Computed values

compound  case  method  remark  core-level Zn 2p binding-energy shift (relative to its element's mean in the defect-free film) [eV]
low-density amorphous InGaZnO4 (4.75 g/cm³)  Zn atom (neighbours O at 1.85, 1.89 and 1.90 Å; nearest metal Ga at 2.88 Å; 2.46 Å from the defect) at an O vacancy (charge +2; the missing O was bonded to 1 In, 1 Ga and 1 Zn; nearest metals In at 2.4 Å, Zn at 2.5 Å, Ga at 3.0 Å, Ga at 3.4 Å and Zn at 3.8 Å)  LAK ΔSCF on r²SCAN geometries  not checked against measurements; a learned potential made the glass; includes a lasting rearrangement of the glass; without the cell's charged background, about 0.2 eV higher per unit of positive charge  -0.04